bare Ru(10-10), ordered monolayer of the thiol C4H10S (R-SH → RS* + ½ H2, R = butyl), 4.36 molecules per nm², 1 per cell by rev-vdW-DF2 -> tail gauche bond count 0 per cell, average number of bonds between adsorbate and surface, Nb 2 per molecule, bond length ⟨r(S_mol–Ru_surf)⟩ 2.35 Å
bare CoSi2(111), ending in a Si-Co-Si trilayer, ordered monolayer of the amine C12H27N (R-NH2 → RNH2*, R = dodecyl), 5.47 molecules per nm², 2 per cell by rev-vdW-DF2 (remark: not every molecule is bonded to the surface) -> tail gauche bond count 0 per cell, average number of bonds between adsorbate and surface, Nb 0.5 per molecule, bond length between the molecule's anchoring N atom and the substrate Si 1.97 Å
clean Ag(111) single-crystal surface, ordered monolayer of the alcohol C8H18O (R-OH → RO* + ½ H2, R = octyl), 5.56 molecules per nm², 2 per cell by rev-vdW-DF2 -> tail gauche bond count 0 per cell, average number of bonds between adsorbate and surface, Nb 3 per molecule, bond length ⟨r(O_mol–Ag_surf)⟩ 2.31 Å
clean Ni(111) single-crystal surface, ordered monolayer of the phosphonic acid C11H25O3P (R-PO(OH)2 → RPO3H* + ½ H2, R = undecyl), 3.21 molecules per nm², 1 per cell by rev-vdW-DF2 -> tail gauche bond count 0 per cell, average number of bonds between adsorbate and surface, Nb 2 per molecule, bond length ⟨r(O_mol–Ni_surf)⟩ 1.96 Å
uncoated rutile-phase TiO₂(110), ordered monolayer of the carboxylic acid C9H18O2 (R-COOH → RCOO* + H*, R = octyl, H* on a surface anion), 2.61 molecules per nm², 1 per cell by rev-vdW-DF2 (remark: sensitive to the slab's thickness) -> tail gauche bond count 0 per cell, average number of bonds between adsorbate and surface, Nb 2 per molecule, bond length ⟨r(O_mol–Ti_surf)⟩ 2.08 Å
4H-SiC(0001), with one OH on each top Si atom, ordered monolayer of the silanetriol C12H25F3O3Si (O-H* + R-Si(OH)3 → O-Si(OH)2R* + H2O, R = 12,12,12-trifluorododecyl), 3.49 molecules per nm², 2 per cell by rev-vdW-DF2 (remark: on the hexagonally stacked one of this polytype's two terraces; the silanes aren't cross-linked) -> tail gauche bond count 0 per cell, average number of bonds between adsorbate and surface, Nb 1 per molecule, bond length ⟨r(Si_mol–O_surf)⟩ 1.67 Å
bare WC(0001), ending in W, ordered monolayer of the phosphonic acid C18H39O3P (R-PO(OH)2 → RPO3H* + ½ H2, R = octadecyl), 3.42 molecules per nm², 1 per cell by rev-vdW-DF2 -> tail gauche bond count 0 per cell, average number of bonds between adsorbate and surface, Nb 3 per molecule, bond length ⟨r(O_mol–W_surf)⟩ 2.28 Å
clean Pd(111) single-crystal surface, ordered monolayer of the thiol C10H5F17S (R-SH → RS* + ½ H2, R = 1H,1H,2H,2H-perfluorodecyl), 2.54 molecules per nm², 1 per cell by rev-vdW-DF2 (remark: r2SCAN+rVV10's magnetism here may be an artefact) -> tail gauche bond count 0 per cell, average number of bonds between adsorbate and surface, Nb 3 per molecule, bond length ⟨r(S_mol–Pd_surf)⟩ 2.43 Å